Compound; Symmetry; Case; Method; Remark; Result; lab value
RbVS2; R-3m; -; GGA-PBEsol; -; ΔHf -1.01 eV/atom; -
MnPd5Si; P4/mmm; +1.2% biaxial strain in the (001) plane; GGA-PBEsol; -; volume per atom 14.8 A^3/atom; -
InAlAs2; P3m1; -2% biaxial strain in the (11-20) plane; PET-OMAD-S (machine-learned potential); without LO-TO splitting; highest Γ-point phonon frequency 349 1/cm; -
MgZn4Se2Te3; R3m; -1% uniaxial strain along [11-20]; r²SCAN; -; "a 4.237 Å; length of lattice vector c 52.39 Å; density ρ 5.091 g/cm³; mean nearest-neighbour distance 2.554 Å; distance from selenium to the closest atom in its first coordination shell 2.452 Å; d_max from Se to its first coordination shell 2.552 Å"; -
Ga3PAsSb; P3m1; P3m1 order with 25% unlike pairs; r2SCAN-L; doubtful: it includes the strain energy of another functional's geometry; ΔHf -0.31 eV/atom; -
Ni5In3; Cmmm; -0.8% biaxial strain in the (010) plane; SevenNet-l3i5 (machine-learned potential); -; "strain energy Es 0.867 meV/atom; average in-plane stress (tensile positive) -1.213 GPa"; -
Sr2MgH6; P-3m1; +2% uniaxial strain along [11-20]; r²SCAN; doubtful; average electron effective mass 0.43 m0; -
GdAg3Si2; Imma; -; PBE+U; -; volume per atom 19.2 A^3/atom; -
TiV2NiSi2; R-3m; -; r²SCAN; -; "a 3.725 Å; length of lattice vector c 23.25 Å; density ρ 4.718 g/cm³; mean nearest-neighbour distance 2.411 Å; distance from titanium to the closest atom in its first coordination shell 2.633 Å; d_max from Ti to its first coordination shell 2.853 Å"; -
TiV2NbO8; P2/m; -; DFT-LDA; -; "DOS near EF (about ±0.4 eV) 0.554 states/eV per atom; spin polarisation of the electronic states near the Fermi level 74.60 %; largest single-site spin moment (m_max) 1.109 μ_B"; -
ZrPdAg; I4mm; -; RPA@r2SCAN; -; ΔHf -0.48 eV/atom; -
P2-NaCoO2; -; +4.5% shear strain between [1-100] and [0001]; GGA-PBEsol; doubtful; direction-averaged hole mass mh (harmonic mean) 4.472 m0; -
CrVO4-type AlPO4; -; -; sX-LDA; -; computed electronic band gap 7.07 eV; AlPO4 (phase not stated): optical gap = 8.1 eV
Sc12AlSn3; P4/mmm; -; MACE-MPA-0 (machine-learned potential); -; "c44 47.56 GPa; Poisson's ratio νH in the Hill approximation 0.246; longitudinal wave velocity of the polycrystalline aggregate 5.094 km s⁻¹; transverse sound velocity vt of the polycrystalline aggregate 2.957 km s⁻¹; elastic Debye temperature θD 343.7 K"; -
GaAl4N5; Imm2; -; LAK; -; volume per atom 10.7 A^3/atom; -
CaLaPTe; R3m; -; DFT-LDA; -; frequency of the lowest Γ-point optical mode (negative values denote imaginary frequencies) 98.83 1/cm; -